DFT results

Task: estimate the r²SCAN+rVV10 result for the (102̄) face of TaNbS₄ [Pm, No. 6] (remark: may be polar).
Answer: γ_surf 0.71 J/m2

Q: What does r²SCAN give for Pd₂Au₇ [P3̄1m, No. 162]?
A: The bulk modulus K is 161 GPa.

Task: estimate the r²SCAN result for Os3Ir [Fm-3m].
Answer: largest atom-resolved magnetic moment 0.66 μB, μ_0M_s 0.11 T, absolute spin polarisation at the Fermi level 53 % and magnetic energy difference ΔE = E_other − E_FM (lowest-energy other order) 20 meV per magnetic atom

Task: estimate the r²SCAN+rVV10 result for the (116) face of In₂AlSb₃ [I4̄m2, No. 119].
Answer: ionization potential 4.88 eV

Q: What does r²SCAN give for Fe₅Ga₂Si [C2/m, No. 12]?
A: The bulk modulus K is 150 GPa.

Task: estimate the the study of adsorption in BEEF-vdW (on RPBE's structures) result for the (100) face of rock-salt TaC [Fm3̄m, No. 225] (slab: large).
Answer: standard deviation of the hydrogen adsorption energy over the BEEF-vdW ensemble 0.20 eV

Q: What does r²SCAN give for TaNb₄C₅ [Immm, No. 71]?
A: The bulk modulus K is 318 GPa.

Q: What does GGA-PBEsol give for Mn₄FeGa [C2/m, No. 12]?
A: The atomic volume is 11.3 Å3/atom.